Relaxed structures from a DFT study of the aqueous cleavage of the Hf-O bond of Hf(OH)3-OHf(OH)3 (a cluster model of HfO2) by water; 6 further explicit waters, hydrolysis

They can include metastable forms and fragments. Learned potentials proposed many of the starting structures.

The reactants' complex (20 H, 2 Hf and 14 O atoms, singlet), relaxed in B3LYP-D4 in a continuum of water:
36
pbc="F F F"
O -0.738 -0.837 2.894
Hf -1.705 -1.051 1.09
O -2.411 0.664 0.188
O -1.437 -2.677 -0.105
O 0.214 -0.43 0.299
Hf 1.477 1.312 0.383
O 3.196 0.241 0.47
O -0.516 2.402 0.576
O 1.146 0.929 2.604
O -1.073 -1.801 -2.742
O -1.357 0.947 -2.391
O -3.427 -1.606 1.867
O 1.332 1.409 -1.66
O 2.247 3.102 0.848
O 2.269 -2.205 -0.508
O 1.615 -1.066 -2.955
H -1.229 -0.932 3.722
H -3.332 0.931 0.321
H -2.069 -3.409 -0.057
H 3.779 0.221 1.242
H 0.775 -1.187 0.015
H 1.043 1.686 3.2
H -1.267 -0.836 -2.661
H -1.197 -2.149 -1.827
H -0.419 1.151 -2.169
H -1.801 0.89 -1.515
H -4.249 -1.889 2.276
H -0.652 2.939 1.371
H 1.549 -0.169 -2.551
H 1.707 2.152 -2.154
H 1.876 3.943 1.146
H -1.333 1.822 0.464
H 2.771 -1.454 -0.117
H 0.409 0.266 2.821
H 2.122 -1.912 -1.439
H 0.686 -1.397 -2.944

The products' complex (20 H, 2 Hf and 14 O atoms, singlet), relaxed in B3LYP-D4 in a continuum of water:
36
pbc="F F F"
O -1.045 -1.221 -1.743
Hf -0.246 0.546 -2.522
O -1.59 1.48 -1.26
O -0.788 0.378 -4.443
O 1.583 -0.279 -1.971
Hf 0.295 -0.421 2.178
O -1.179 -1.187 3.377
O -1.436 0.552 1.154
O 0.031 -1.904 0.524
O -3.55 -0.827 2.17
O 1.488 0.61 0.588
O 0.634 2.428 -2.682
O 0.771 1.171 3.312
O 1.8 -1.616 2.756
O 2.256 -2.631 -0.815
O 1.252 3.151 -0.159
H -2.007 -1.31 -1.689
H -1.607 2.448 -1.264
H -1.193 -0.423 -4.804
H -1.007 -1.927 3.977
H 2.371 0.146 -2.342
H -0.459 -1.622 -0.32
H -2.786 -1.06 2.763
H -4.16 -0.317 2.724
H 1.595 0.194 -0.309
H 1.388 1.59 0.408
H 1.402 2.553 -3.258
H -2.325 0.176 1.37
H 0.476 3.595 0.215
H 1.446 1.841 3.14
H 2.008 -2.499 2.421
H -1.477 0.928 0.212
H 2.058 -1.815 -1.348
H 0.864 -2.314 0.173
H 2.126 -3.373 -1.425
H 1.011 2.959 -1.11

The products' complex (20 H, 2 Hf and 14 O atoms, singlet), relaxed in B3LYP-D4 in a continuum of water:
36
pbc="F F F"
O -0.829 -1.695 -1.607
Hf -0.054 0.183 -2.611
O -0.993 1.284 -1.128
O -1.58 0.016 -3.914
O 1.614 -0.377 -1.5
Hf 0.025 -1.065 2.353
O -1.515 -1.962 3.32
O 1.403 0.151 1.047
O -0.013 -2.368 0.691
O 0.949 -1.308 -4.109
O -1.514 0.093 1.14
O 0.848 1.737 -3.537
O 0.028 0.608 3.596
O 1.551 -2.018 3.258
O -0.813 3.019 2.846
O 0.698 2.712 0.56
H -1.788 -1.829 -1.621
H -1.736 1.856 -1.374
H -1.92 -0.633 -4.541
H -1.973 -2.744 2.983
H 2.505 -0.168 -1.815
H -0.493 -1.983 -0.668
H 1.537 -1.984 -3.736
H 0.373 -1.769 -4.742
H -1.328 0.543 0.253
H -2.413 -0.265 1.098
H 1.622 2.207 -3.2
H 1.512 -0.121 0.079
H 0.071 2.325 -0.095
H 0.714 0.695 4.272
H 2.49 -1.913 3.056
H 1.229 1.13 0.996
H -0.473 3.669 3.478
H 0.632 -3.086 0.636
H -0.508 2.129 3.19
H 0.141 2.931 1.346

The reactants' complex (20 H, 2 Hf and 14 O atoms, singlet), relaxed in B3LYP-D4 in a continuum of water:
36
pbc="F F F"
O -1.315 -2.043 1.689
Hf -2.04 -0.93 -0.147
O -2.313 0.496 -1.621
O -1.922 -2.578 -1.303
O 0.087 -0.578 -0.386
Hf 1.484 1.106 -0.453
O 3.118 0.109 0.276
O -0.39 2.233 -1.211
O 2.357 2.92 -0.584
O 2.916 -1.948 1.999
O -0.55 -0.088 -3.772
O -3.9 -1.173 0.448
O 1.774 0.514 -2.422
O 0.652 1.414 1.487
O 0.597 -0.864 2.988
O -1.844 0.837 1.292
H -1.991 -2.33 2.321
H -3.186 0.873 -1.798
H -1.21 -2.733 -1.94
H 1.437 -1.318 2.733
H 3.046 -1.191 1.362
H 0.301 0.124 -3.313
H 3.857 -0.083 -0.319
H 3.68 -1.914 2.593
H -1.232 0.091 -3.09
H 0.506 -1.356 -0.784
H -4.725 -1.213 0.94
H -1.177 1.635 -1.41
H -0.88 1.142 1.431
H 2.395 1.006 -2.978
H 0.857 2.245 1.939
H -0.237 2.758 -2.012
H 0.649 0.007 2.516
H 1.98 3.76 -0.874
H -0.567 -1.607 2.227
H -2.213 0.678 2.174

The reactants' complex (20 H, 2 Hf and 14 O atoms, singlet), relaxed in B3LYP-D4 in a continuum of water:
36
pbc="F F F"
O -1.261 -2.162 1.576
Hf -2.098 -0.82 -0.036
O -2.409 0.699 -1.399
O -2.321 -2.378 -1.267
O 0.017 -0.561 -0.455
Hf 1.507 1.039 -0.501
O 2.451 2.821 -0.528
O -0.368 2.324 -0.962
O 3.145 -0.098 -0.036
O 0.842 -1.247 2.783
O -0.861 0.317 -3.742
O -3.927 -0.863 0.804
O 1.595 0.655 -2.538
O 0.897 1.182 1.54
O 3.046 -2.289 1.518
O -1.623 0.73 1.566
H -1.886 -2.484 2.245
H -3.278 1.113 -1.496
H -2.281 -3.33 -1.105
H 3.139 -1.482 0.94
H 0.902 -0.332 2.403
H 0.036 0.436 -3.34
H 2.085 3.704 -0.661
H 1.638 -1.703 2.413
H -1.471 0.429 -2.982
H 0.34 -1.324 -0.959
H -4.256 -0.383 1.575
H -1.194 1.788 -1.166
H -2.138 1.549 1.513
H 2.187 1.18 -3.094
H 1.203 1.937 2.062
H -0.257 2.944 -1.7
H 3.846 -2.304 2.064
H 3.818 -0.25 -0.716
H -0.431 -1.835 2.073
H -0.637 0.998 1.61
